[PBEsol at r2SCAN's lattice] diamond (C), sulfur–sulfur complex (SC–SC), charge -2, Cs symmetry, atom: the defect's S, with 7 C and 1 S as neighbours: Einstein frequency along the stiffest axis (all other atoms fixed, 96-site supercell, single k-point) = 770 1/cm
[r2SCAN+rVV10] otherwise uncovered germanium (001) surface with 2×1 periodicity, reaction Si2H5* → SiH2* + SiH3* (decomposition of an adsorbed fragment; the group's SiH3 moves to a surface Ge atom that is three or more bonds from its site, and its Si atom bonds to a surface Ge atom that is two bonds from its site) at the two atoms of one dimer (Ge-Si2H5 and Ge-H), 2.56 nm² cell (remark: other bonds change too; the reference surface relaxed to a lower form): ZPVE correction to the activation barrier = -0.07 eV
[LC-ωPBE-D3(BJ)/SMD//B3LYP-D4] aqueous HF plus H3O⁺ etching step breaking the Si-O bond of Si(OH)3-OSi(CH3)3 (silylated oxide or low-k film cluster model), 3 further explicit waters, etchant at 1 mol/L, its parts already together, an alternative to the lowest path found, associative path (remark: this method missed its lab check): maximum Gibbs energy rise from the reactants or any minimum to a later transition state at 25 °C = 77.0 kJ/mol
[r2SCAN+rVV10//rev-vdW-DF2] the reaction Ru(acac)2(CO)2* → Ru(acac)(CO)2* + acac* on Ru(0001) precovered with 5.0 H per nm², 1.59 nm² cell, acac: acetylacetonate (remark: the same calculation in rev-vdW-DF2 missed its lab check on clean surfaces' barriers; the search may have missed a lower arrangement of the layer; DFT didn't follow the whole path): ETS − EIS, with the adsorbed reactant as initial state = 0.69 eV, saddle-point energy with respect to the gaseous reactant = -2.75 eV
[r2SCAN+rVV10] atomic N adsorbed on bare tetragonal SrTiO3(001), TiO2-ended, coverage 0.83 per nm² (remark: the real surface's reconstruction is left out; a bond of the surface opens): net charge of the adsorbed species by Bader partitioning = -0.51 e, vacuum level shift upon adsorption = 0.18 eV, adsorbate magnetic moment, Hirshfeld spin analysis, magnitude = 0.55 μB
[DLPNO-CCSD(T)/CBS//B3LYP-D4 plus ωB97M-V/SMD solvation] wet-etch reaction in which aqueous OH⁻ breaks the Si-Si bond of silicon modeled as a Si(SiH3)(OH)2-SiH3 cluster, 1 further explicit water, etchant at 1 mol/L, associative path (remark: this method missed its lab check; with so few waters the separated reactants lie too high, so the etchant seems too reactive): Gibbs free energy of the reactant complex relative to the separated reactants at 25 °C = -29.9 kJ/mol, G(TS1) − ΣG(isolated reactants) at 25 °C (Si–O bond formation and 2 H transfers) = 20.2 kJ/mol, ΔG(INT1, adduct) at 25 °C relative to separated reactants = -20.2 kJ/mol, ΔG_TS2 (Si-Si breaking, T = 25 °C, relative to the free reactants) = -9.4 kJ/mol, second-intermediate free energy referenced to the free reactants (bond broken, entering group bonded to the centre, 25 °C) = -45.7 kJ/mol, ΔG(TS3, H transfer) vs. separated reactants at 25 °C = -33.9 kJ/mol
[binary-encounter-Bethe (BEB) theory on G0W0 levels//ωB97X-D3(BJ)] gaseous AlBr3(C2H4), name: tribromo(ethylene)aluminium (remark: not checked against measurements): energy of the electron-impact ionisation cross-section maximum = 62 eV
[HSE06 on r2SCAN geometries] non-crystalline In-Ga oxide of metal composition In:Ga = 2:1, In atom (bonded to 6 O; 3.07 Å from the defect) at an O vacancy holding two H (charge 0; as two H on metals; the missing O was bonded to 1 In and 2 Ga; nearest metals Ga at 1.9 Å, Ga at 2.0 Å, In at 2.5 Å, In at 3.1 Å and In at 3.3 Å) (remark: such values missed their lab check, which had only other elements; a learned potential made the glass): indium-115 quadrupolar coupling C_Q = -172 MHz
[PBEsol ΔSCF on r2SCAN geometries] zinc-blende GaAs (space group F-43m), Be on Ga's site next to Si on Ga's site, charge 0, atom: Si with 4 As at 2.39 to 2.41 Å, part of the defect (remark: such values missed their lab check; one k-point can split like atoms by about 0.3 eV; the frozen core may make Si's shifts 10 to 20% too large; less sure, as charge may have moved towards the hole): ΔEB(Si 2p) relative to Si_Ga (q = +1) = -0.25 eV
[r2SCAN on HSE06 geometries] AlN, substitutional osmium on the aluminum site (OsAl), charge +2, spin 1/2, about Cs symmetry, nucleus: Al with 4 N at 1.85 to 1.97 Å, 3.15 Å from the atom with the most spin, mean of 2 alike (remark: the isotropic part lacks core polarization): isotropic hyperfine parameter a for ²⁷Al = 14.7 MHz, ²⁷Al anisotropic hyperfine constant b (A∥ = a + 2b) = 2.27 MHz
[LDA] polar orthorhombic (Pca21) Hf0.5Zr0.5O2 with Y on 6.25% of the cation sites and Ta on 6.25% of the cation sites, clamped to the polar phase's (001) plane at -2% biaxial strain, in its own lowest orientation, one quasi-random Hf14Zr14Y2Ta2O64 cell (remark: not checked against measurements): shortest pseudocubic lattice parameter = 4.907 Å, intermediate pseudocubic lattice constant = 5.098 Å, longest pseudocubic lattice parameter = 5.221 Å
[optB86b-vdW] antiparallel bilayer of H-WTe2 on HfS2 sliding from AbC AcA to AbC BaB stacking, sites lettered from the bottom, anions in capitals, strained to a common lattice (remark: not checked against measurements; rough, as the gap is nearly or fully closed): shift in the vacuum electrostatic potential step, Δ(V_above − V_below) = -18.6 mV, switchable 2D polarization (half the absolute change in out-of-plane dipole moment per unit area) = 0.082 pC/m